Simulation summary

We ran hybrid DFT (HSE06) on a (101) slab of Ru2ZnAl3 intermetallic (space group P4/mmm, No. 123) (11.7 Å thin film) (remark: doubtful: it includes the strain energy of another functional's geometry) and found that its surface energy is 2.41 J/m². When the F_{i}[0] defect in BSiPN4 (space group R3, No. 146) (relative to the pure elements, supercell of 49 atoms) is calculated with DFT (r2SCAN), the defect formation energy is -1.44 eV. We ran N12-SX on a (010) slab of potassium lithium hafnium selenide K2Li2HfSe4 (space group C2/m, No. 12) (8.0 Å thin film) and found that its electron affinity is 2.14 eV. When Ca2La3Ir2 (space group C2/m) is calculated with SevenNet-0 (machine-learned potential), the lowest optical phonon at the zone centre (negative if imaginary) is 45.59 cm⁻¹.